Computed values

niobium disulfide (NbS2), neutral Nb vacancy (V_Nb) in a sheet, supercell of 36 atoms, under sulfur-rich conditions / DFT (PBEsol) / formation energy 3.23 eV
InSb3Te6, neutral Te-on-Sb antisite (site 1 of 3) in a sheet, 20-atom cell, from the pure elements / DFT (r2SCAN) (remark: doubtful: it includes the strain energy of another functional's geometry) / formation energy 1.02 eV
Pb2HfTiO6 (space group Pmm2), neutral Hf-on-Ti antisite, 40-atom cell, from the pure elements / DFT (PBE) (remark: doubtful: it includes the strain energy of another functional's geometry) / formation energy -1.04 eV
GaInN2 (space group P3m1, no. 156), neutral N vacancy (V_N) (next to 1 Ga and 3 In), 36 atoms per supercell, pure elements as reference / DFT-LDA (remark: doubtful: it includes the strain energy of another functional's geometry) / formation energy 2.02 eV
Mg2ZnO3 (space group Cc), neutral O vacancy (site 3 of 3), 36-atom cell, from the pure elements / MACE-MPA-0 (machine-learned potential) / formation energy 5.34 eV
Au2Na (space group Fd-3m), neutral Na-on-Au antisite, 24-atom cell, Na-rich / r²SCAN+D3(BJ) (remark: doubtful: it includes the strain energy of another functional's geometry) / formation energy -0.24 eV
delafossite AgInO2 (space group R-3m), neutral F interstitial, 28-atom cell, from the pure elements / PW91 (remark: doubtful: it includes the strain energy of another functional's geometry) / formation energy -1.11 eV
Hf2GeSiO8 (space group I-4), neutral Ge-on-Hf antisite (site 1 of 2), 24-atom cell, from the pure elements / DFT (PBE) (remark: doubtful: it includes the strain energy of another functional's geometry) / formation energy 7.65 eV
Mo4Se7Te (space group P3m1, no. 156), neutral Se vacancy (V_Se) (site 5 of 7), 36 atoms per supercell, pure elements as reference / vdW-DF-C09 (remark: doubtful: it includes the strain energy of another functional's geometry) / formation energy 3.13 eV
Ge3Si (space group P3m1), neutral Si-on-Ge antisite (site 3 of 6), 32-atom cell, Si-rich / MACE-MPA-0 (machine-learned potential) / formation energy 0.02 eV
L12 Mg3In (space group Pm-3m), neutral In interstitial, 32-atom cell, In-rich / DFT (PBEsol) / formation energy 2.15 eV
VTa2C3 (space group I4/mmm, no. 139), neutral Ta vacancy (Vac_Ta), 30 atoms per supercell, pure elements as reference / LAK (remark: doubtful: it includes the strain energy of another functional's geometry) / formation energy 4.17 eV
Al2GaN3 (space group P3m1, no. 156), neutral N vacancy (V_N) (next to 4 Al), in-plane biaxial strain of +2%, (0001) orientation (pseudocubic {111}), 24-atom simulation cell, elemental phases as reference / DFT (PBE) / formation energy 5.31 eV
AlGa2PAs2 (space group Pm, no. 6), neutral As-on-P antisite defect (As_P) (next to 3 Al and 1 Ga), 24 atoms per supercell, pure elements as reference / DFT-LDA (remark: doubtful: it includes the strain energy of another functional's geometry) / formation energy 0.21 eV
MgSnO2 (space group P2_1/m, no. 11), neutral O vacancy (V_O) (next to 3 Mg and 1 Sn), 32 atoms per supercell, pure elements as reference / DFT (PBEsol) / formation energy 5.19 eV
aluminum nitride (AlN), neutral N vacancy (V_N), supercell of 36 atoms, under aluminum-rich conditions / MACE-MPA-0 (machine-learned potential) / formation energy 2.46 eV
SnS2, neutral Sn vacancy in a sheet, 36-atom cell, Sn-rich / DFT (PBE) (remark: doubtful: it includes the strain energy of another functional's geometry) / formation energy 3.59 eV
HgK4P2 (space group R-3m, no. 166), neutral P vacancy (V_P), 28 atoms per supercell, pure elements as reference / PET-OMat-S (machine-learned potential) / formation energy 1.49 eV
MoWS2Se2 (space group P-6m2, no. 187), neutral Se-on-S antisite defect (Se_S), 24 atoms per supercell, pure elements as reference / DFT (PBEsol) (remark: doubtful: it includes the strain energy of another functional's geometry) / formation energy 0.55 eV
4H-silver, neutral vacancy (V_Ag) (site 1 of 2), 36 atoms per supercell, pure elements as reference / DFT (PBEsol) (remark: doubtful) / formation energy 1.03 eV
ZnBaAsF (space group P4/nmm, no. 129), neutral Zn vacancy (V_Zn), 32 atoms per supercell, pure elements as reference / DFT (PBEsol) / formation energy 1.75 eV
NiCo (space group R-3m, no. 166), neutral Co vacancy (V_Co), supercell of 32 atoms, under nickel-rich conditions / DFT (PBEsol) / formation energy 1.83 eV
TiZrSi4 (space group F222, no. 22), neutral Si vacancy (V_Si) (next to 9 Si, 3 Ti and 2 Zr), 36 atoms per supercell, pure elements as reference / DFT (PBEsol) / formation energy 2.53 eV
GeSi3 (space group C2, no. 5), neutral F interstitial (F_i), supercell of 24 atoms, under silicon-rich conditions / MS2 (remark: doubtful: it includes the strain energy of another functional's geometry) / formation energy -1.81 eV
MoWTaS6, neutral S vacancy (V_S) (next to 1 Ta and 2 W) in a sheet, 27 atoms per supercell, pure elements as reference / optB88-vdW / formation energy 3.49 eV
TiCaB4C4 (space group P4/m, no. 83), neutral Ti vacancy (V_Ti), 40 atoms per supercell, pure elements as reference / PET-MAD-S 1.6 (machine-learned potential) / formation energy 2.71 eV
Ga5As3Sb2 (space group Cm, no. 8), neutral As vacancy (V_As) (site 3 of 3), 30 atoms per supercell, pure elements as reference / DFT (r2SCAN) (remark: doubtful) / formation energy 2.86 eV
Al4P3As (space group Cm), neutral P vacancy (site 3 of 3), 32-atom cell, from the pure elements / PET-OMat-S+D3(BJ) (machine-learned potential) / formation energy 3.84 eV
ZnGaPS (space group R3m), neutral P-on-S antisite, 28-atom cell, from the pure elements / PBEsol+D3(BJ) (remark: doubtful: it includes the strain energy of another functional's geometry) / formation energy 2.30 eV
Li3Ag (space group Fm-3m), neutral H interstitial, 32-atom cell, Ag-rich / r²SCAN+D3(BJ) (remark: doubtful: it includes the strain energy of another functional's geometry) / formation energy -0.31 eV
selenium (Se) (space group P3_121, no. 152), neutral H interstitial (H_i), 27-atom supercell at -1% equibiaxial strain parallel to (0001), pure elements as reservoirs / PBE+D3(BJ) (remark: doubtful) / formation energy 0.62 eV
Bi7Pt4Sb (space group R3, no. 146), neutral Pt-on-Bi antisite defect (Pt_Bi) (site 3 of 3), 24 atoms per supercell, pure elements as reference / PET-OMat-S (machine-learned potential) / formation energy 1.15 eV